Computed values

When the aqueous-phase reaction of HF, aided by H₃O⁺, with the silicon nitride model compound Si(NH₂)₂F-NH₂ to break the Si–N bond (with 3 extra waters treated explicitly, 1 mol L⁻¹ preassembled etchant, via an associative path other than the lowest path identified) is calculated with PBE0-D3(BJ)/SMD//B3LYP-D4 (remark: this method missed its lab check; ωB97M-V's Si-N barriers are far below those from measured etch rates), the Gibbs energy of activation at 25 °C taken as the largest increase from the reactants or any preceding minimum is 57.0 kJ mol⁻¹.

We ran ωB97M-V/C-PCM//B3LYP-D4 on OH⁻-induced Si–C bond scission in SiF₃–CH₃ (low-k OSG cluster model) in aqueous solution (3 extra explicit H2O, [etchant] = 1 M, associative pathway) (remark: this method missed its lab check) and found that its Gibbs energy of activation at 25 °C taken as the largest increase from the reactants or any preceding minimum is 135.6 kJ mol⁻¹ and its log10 of the pseudo-first-order Eyring rate constant per bond in s⁻¹ at 25 °C and 1 mol/L etchant is -11.0.

When the Si(OH)₃-NH₂ + H2O reaction in aqueous solution (Si–N cleavage, silicon nitride cluster model) (neat H₂O, associative path, 4 added explicit H₂O) is calculated with DLPNO-CCSD(T)/CBS//B3LYP-D4 plus ωB97M-V/SMD solvation (remark: this method missed its lab check; ωB97M-V's Si-N barriers are far below those from measured etch rates), the Gibbs energy of activation at 25 °C taken as the largest increase from the reactants or any preceding minimum is 64.7 kJ mol⁻¹ and the log10 of the Eyring rate constant per bond (s⁻¹) in pure water at 25 °C is 1.5.

We ran PBE0-D3(BJ)/SMD//B3LYP-D4 on the aqueous cleavage of the Si-N bond of Si(OSi(OH)3)(OH)2-NHSiH3 (a cluster model of nitride with silica on it) by HF (3 further explicit waters, etchant at 1 mol/L, associative path) (remark: this method missed its lab check; ωB97M-V's Si-N barriers are far below those from measured etch rates) and found that its Gibbs energy of activation at 25 °C taken as the largest increase from the reactants or any preceding minimum is 38.2 kJ mol⁻¹ and its log10 of the pseudo-first-order Eyring rate constant per bond in s⁻¹ at 25 °C and 1 mol/L etchant is 6.1.

When the aqueous cleavage of the Ge-H bond of GeH(SiH3)2-H (a cluster model of SiGe) by OH⁻ (3 further explicit waters, etchant at 1 mol/L, direct path with no adduct) is calculated with PBE0-D3(BJ)/SMD//B3LYP-D4 (remark: this method missed its lab check; ωB97M-V's barriers for Ge and SiGe are far above those from measured etch rates), the Gibbs energy of activation at 25 °C taken as the largest increase from the reactants or any preceding minimum is 119.6 kJ mol⁻¹ and the log10 of the pseudo-first-order Eyring rate constant per bond in s⁻¹ at 25 °C and 1 mol/L etchant is -8.2.

We ran LC-ωPBE-D3(BJ)/SMD//B3LYP-D4 on the Si–Si oxidation reaction between the HO₂⁻ anion and the Si(OH)₃–SiH₃ molecular cluster model of silicon in water (3 more waters included explicitly, 1 mol dm⁻³ etchant, oxidation proceeds stepwise) (remark: this method missed its lab check) and found that its Gibbs energy of activation at 25 °C taken as the largest increase from the reactants or any preceding minimum is 52.1 kJ mol⁻¹ and its log10 of the pseudo-first-order Eyring rate constant per bond in s⁻¹ at 25 °C and 1 mol/L etchant is 3.7.

We ran ωB97M-V/C-PCM//B3LYP-D4 on aqueous Si-N bond rupture in the Si(OSiH₃)₂(OH)-NHSiH₃ cluster model of Si oxynitride with HF and H₃O⁺ as co-reactants (3 extra explicit H2O, [preassociated etchant] = 1 M, associative mechanism) (remark: this method missed its lab check; ωB97M-V's Si-N barriers are far below those from measured etch rates) and found that its Gibbs energy of activation at 25 °C taken as the largest increase from the reactants or any preceding minimum is 23.1 kJ mol⁻¹ and its log10(k_Eyring/s⁻¹) per bond at 25 °C with 1 mol/L pre-associated etchant is 8.7.

When the cleavage of the Si–O bond by aqueous NH₂O⁻ in the SiF₃-OSi(OH)₃ cluster model of SiO₂ (3 extra explicit H2O, [etchant] = 1 M, associative pathway) is calculated with r²SCAN-D4/SMD//B3LYP-D4 (remark: this method missed its lab check), the overall free-energy barrier ΔG‡ (25 °C, largest climb from the reactants or any earlier minimum, even an off-pathway one) is 51.4 kJ mol⁻¹ and the log10 of the pseudo-first-order Eyring rate constant per bond in s⁻¹ at 25 °C and 1 mol/L etchant is 3.8.

When the aqueous oxidation of the Si-B bond of Si(OH)3-BH3⁻ (a cluster model of boron-doped silicon) by peracetic acid (concerted oxidation with 3 additional explicit waters, etchant concentration 1 mol L⁻¹) is calculated with r²SCAN-D4/SMD//B3LYP-D4 (remark: this method missed its lab check), the Gibbs energy of activation at 25 °C taken as the largest increase from the reactants or any preceding minimum is 46.7 kJ mol⁻¹ and the log10 of the pseudo-first-order Eyring rate constant per bond in s⁻¹ at 25 °C and 1 mol/L etchant is 4.6.

When the aqueous cleavage of the Si-N bond of Si(OPO(OH)2)(OH)2-NHSiH3 (a cluster model of nitride in phosphoric acid) by H3PO4 (3 further explicit waters, etchant at 1 mol/L, associative path) is calculated with PBE0-D3(BJ)/SMD//B3LYP-D4 (remark: this method missed its lab check; ωB97M-V's Si-N barriers are far below those from measured etch rates), the Gibbs energy of activation at 25 °C taken as the largest increase from the reactants or any preceding minimum is 27.7 kJ mol⁻¹ and the log10 of the pseudo-first-order Eyring rate constant per bond in s⁻¹ at 25 °C and 1 mol/L etchant is 7.9.

When the aqueous reaction of HF with Si(NH₂)₃–NH₂ (a molecular model of silicon nitride) to cleave the Si–N linkage (3 extra explicit H2O, [etchant] = 1 M, associative pathway) is calculated with DLPNO-CCSD(T)/CBS//B3LYP-D4 plus ωB97M-V/SMD solvation (remark: this method missed its lab check; ωB97M-V's Si-N barriers are far below those from measured etch rates), the Gibbs energy of activation at 25 °C taken as the largest increase from the reactants or any preceding minimum is 17.4 kJ mol⁻¹ and the log10 of the pseudo-first-order Eyring rate constant per bond in s⁻¹ at 25 °C and 1 mol/L etchant is 9.7.

We ran PBE0-D3(BJ)/SMD//B3LYP-D4 on the aqueous cleavage of the Ge-H bond of Ge(SiH3)3-H (a cluster model of SiGe) by HF (3 further explicit waters, etchant at 1 mol/L, direct path with no adduct) (remark: this method missed its lab check; ωB97M-V's barriers for Ge and SiGe are far above those from measured etch rates) and found that its Gibbs energy of activation at 25 °C taken as the largest increase from the reactants or any preceding minimum is 146.0 kJ mol⁻¹ and its log10 of the pseudo-first-order Eyring rate constant per bond in s⁻¹ at 25 °C and 1 mol/L etchant is -12.8.